With PBE+D3(BJ), we obtain for NbW₂MoSe₈ [P3m1] a formation energy from the elements of -0.65 eV atom⁻¹.

Calculations on MoSTe [P6₃mc] with PBE+D3(BJ) yield a formation energy from the elements of -0.61 eV atom⁻¹.

With DFT (LDA), we obtain for MoGeSi [I4mm] (remark: doubtful: it includes the strain energy of another functional's geometry) a formation energy from the elements of -0.36 eV atom⁻¹.

Calculations on VW₂Ge₃Si₃ [Cm] with DFT (PBE) (remark: doubtful: it includes the strain energy of another functional's geometry) yield a formation energy from the elements of -0.16 eV atom⁻¹.

With DFT (LDA), we obtain for LiCrNbO₄ [P4₃22] (remark: doubtful: it includes the strain energy of another functional's geometry) a formation energy from the elements of -2.47 eV atom⁻¹.

Calculations on NaCo₃Ge₂ [P6/mmm] with DFT (PBE) yield a formation energy from the elements of -0.02 eV atom⁻¹.

With PBE+D3(BJ), we obtain for Na₂TlIn [F-43m] a formation energy from the elements of -0.21 eV atom⁻¹.

With DFT (r2SCAN), we obtain for Ta₂HfC₃ [Immm] a formation energy from the elements of -0.91 eV atom⁻¹.

Calculations on BN [P6₃/mmc] with DFT (PBE) yield a formation energy from the elements of 0.58 eV atom⁻¹. Experimentally, BN (phase not stated) has a formation enthalpy of -252.3 kJ/mol (298 K).

Calculations on CdZn4S3Se2 [R3m] with DFT (PBEsol) yield a formation energy from the elements of -0.71 eV atom⁻¹.

Calculations on CdCoF₄ [Cmmm] (spins ferromagnetic) with rSCAN (remark: doubtful: it includes the strain energy of another functional's geometry) yield a formation energy from the elements of -2.35 eV atom⁻¹.

With DFT (PBE), we obtain for Nb₂Mo₃Co₃ [Amm2] a formation energy from the elements of 0.17 eV atom⁻¹.